compound, symmetry, theory, main component V_zz of the EFG tensor at Ba [×10²¹ V/m²], quadrupole asymmetry parameter for barium, absolute value of the nuclear quadrupole coupling constant of barium [MHz], position of the highest-frequency peak in the barium NQR spectrum [MHz], main component V_zz of the EFG tensor at Ga [×10²¹ V/m²], quadrupole asymmetry parameter for gallium
tetragonal Au3 Ba2 Ga1 Sb4, #115, r2SCAN+rVV10, -1.54, 0.09, 8.78, 4.39, -5.17, 0.00